Q: What does r2SCAN+rVV10 give for the reaction Hf(NMe2)4 → Hf(NMe2)3* + NMe2* (Hf(NMe2)4 = tetrakis(dimethylamido)hafnium) on bare platinum(111) (simulation cell cross-section 1.07 nm²) (remark: crowded by its periodic images; its electronic state is in doubt)?
A: The Bader charge of the reacting Pt atom at the transition state is -0.39 e, the Bader charge of the reacting Hf atom at the transition state is 2.31 e and the Bader charge of the reacting N atom at the transition state is -0.97 e.